rev-vdW-DF2 gives TaMoS3Te (P3m1) a density of states within about 0.2 eV of the Fermi level of 0.745 states/eV per atom.
DFT-PBEsol gives YbAu2In (Fm-3m) (-1.5% biaxial strain in the (111) plane) a density of states within about 0.2 eV of the Fermi level of 0.374 states/eV per atom, a mean Fermi velocity of 9.872 10⁵ m/s, an energy relative to the unstrained cell of 4.428 meV/atom and a mean in-plane stress, positive in tension of -2.372 GPa.
DFT (r2SCAN) gives Al4Zr2C5 (R-3m) ((0001) in-plane biaxial strain of -0.75%) a strain normal to the (0001) plane of 0.307 %.
rev-vdW-DF2 predicts that SnMoSe4 (P2/m) has a volume of 23.5 Å³ per atom.
GW (G₀W₀@PBE) predicts that AlScO3 (P3m1) has a computed smallest direct gap of 5.460 eV.
B3PW91 predicts that B2 KCl (in the unit cell of TlCl) has a computed smallest direct gap of 6.781 eV. When unstrained KCl (rocksalt, Fm-3m) is measured, the band gap is 8.4 eV.
DFT-PBEsol predicts that ordered Ga0.5Al1.5O3 (Cm) ((001) in-plane biaxial strain of -0.75%) (remark: doubtful) has a hole mass (harmonic mean over directions) of 3.323 m_e.
DFT-PBE predicts that In3PSb2 (I-4m2) ((001) plane strained biaxially by +1.5%, remaining dimensions unchanged) (remark: without LO-TO splitting) has a highest zone-center phonon frequency of 250 cm⁻¹.